| formula | symmetry | system | method | isotropic ¹⁴N hyperfine coupling a [MHz] | axial ¹⁴N hyperfine coupling b (A∥ = a + 2b) [MHz] | quadrupole coupling eQVzz/h of ¹⁴N [MHz] | field-gradient asymmetry η | net spin on the atom (in its Voronoi cell) [electrons] | net s spin on the atom (in its PAW sphere) [electrons] |
|---|---|---|---|---|---|---|---|---|---|
| wurtzite AlN | P63mc | C on N's site next to Hf on Al's site, charge -1, spin 1/2, about Cs symmetry, nucleus: N with 4 Al at 1.85 to 1.91 Å, 3.6 Å from the atom with the most spin | HSE06 | 39.0 | 2.36 | -0.25 | 0.51 | 0.068 | 0.012 |